1. zinc-blende GaAs (F-43m), B on Ga's site next to a vacancy of Ga, charge -2, spin 1/2, about Cs symmetry, nucleus: As with 1 B at 2.16 Å and 3 Ga at 2.49 Å, 3.48 Å from the atom with the most spin: r2SCAN on HSE06 geometries arsenic-75 quadrupolar coupling constant C_Q 31.8 MHz, ∫(ρ↑ − ρ↓) dV over the atom's Voronoi cell 0.036 electrons